| compound | space group | theory | result |
|---|---|---|---|
| CuMnRuO6 | C2/c | r2SCAN+U | ρλ along the worst axis 807 ×10⁻¹⁶ Ω m² |
| TaNb4Si3 | I4/mcm | r2SCAN | ρλ along the worst axis 29.4 ×10⁻¹⁶ Ω m² |
| tetragonal Y2Pd2B2CN | #99 | r2SCAN | ρλ along the worst axis 15.6 ×10⁻¹⁶ Ω m² |
| tetragonal PdPt2Cu5 | #139 | r2SCAN | ρλ along the worst axis 13.3 ×10⁻¹⁶ Ω m² |
| orthorhombic La2Cu3Ag | #69 | r2SCAN | ρλ along the worst axis 18.3 ×10⁻¹⁶ Ω m² |
| orthorhombic V3Cr2Ga3 | #44 | r2SCAN | ρλ along the worst axis 253 ×10⁻¹⁶ Ω m²; spin polarisation of the current 56 % |
| tetragonal Cu2GaSnTe4 | #121 | r2SCAN+rVV10 | ρλ along the worst axis 184 ×10⁻¹⁶ Ω m² |
| D022-TiGa3 | - | r2SCAN | ρλ along the worst axis 15.1 ×10⁻¹⁶ Ω m² |
| Y2SbS | R-3m | r2SCAN+rVV10 | ρλ along the worst axis 20.5 ×10⁻¹⁶ Ω m² |
| La2Ni2GeSi | P4mm | r2SCAN | ρλ along the worst axis 24.5 ×10⁻¹⁶ Ω m² |
| NiPt12O16 | P-1 | r2SCAN+U | ρλ along the worst axis 35.5 ×10⁻¹⁶ Ω m²; spin polarisation of the current 1 % |
| monoclinic La4Pd2Cu5 | #10 | r2SCAN | ρλ along the worst axis 23.0 ×10⁻¹⁶ Ω m² |
| tetragonal CuCrTeO6 | #102 | r2SCAN+U | ρλ along the worst axis 605 ×10⁻¹⁶ Ω m²; spin polarisation of the current 100 % |
| Sr2Ni3PdAs4 | P-4m2 | r2SCAN | ρλ along the worst axis 29.0 ×10⁻¹⁶ Ω m² |
| tetragonal Nb7V | #139 | r2SCAN | ρλ along the worst axis 9.28 ×10⁻¹⁶ Ω m² |
| orthorhombic Sc5Ir6Al | #71 | r2SCAN | ρλ along the worst axis 59.9 ×10⁻¹⁶ Ω m² |
| tetragonal CaNb2Al4 | #139 | r2SCAN | ρλ along the worst axis 13.7 ×10⁻¹⁶ Ω m² |
| monoclinic Zr2Pd3Cu4 | #12 | r2SCAN | ρλ along the worst axis 22.9 ×10⁻¹⁶ Ω m² |
| tetragonal MgIr5Al4 | #123 | r2SCAN | ρλ along the worst axis 25.1 ×10⁻¹⁶ Ω m² |
| monoclinic Ti3Ta2Co2 | #12 | r2SCAN | ρλ along the worst axis 29.7 ×10⁻¹⁶ Ω m²; spin polarisation of the current -4 % |
| tetragonal Hf4TiZn3 | #123 | r2SCAN | ρλ along the worst axis 52.1 ×10⁻¹⁶ Ω m² |
| ThCr2Si2-type CeNi2As2 | - | r2SCAN | ρλ along the worst axis 26.4 ×10⁻¹⁶ Ω m² |
| tetragonal Ni8Sb | #139 | r2SCAN | ρλ along the worst axis 8.89 ×10⁻¹⁶ Ω m²; spin polarisation of the current 34 % |
| Mg3Zn3Ga | C2/m | r2SCAN | ρλ along the worst axis 19.8 ×10⁻¹⁶ Ω m² |